First-principles data

- Sb4Se3SI4 (Pm, monoclinic): PBE+D3(BJ) energy of mixing from SbSeI and SbSI in the Pnma structure 1.877 meV/atom